DFT results

* CoCr2SnO6 (R3, No. 146): BEEF-vdW me* 6.93 m_e